r²SCAN predicts that RbLi2InCl6 (space group R-3) has a calculated direct gap E_g,dir of 4.681 eV.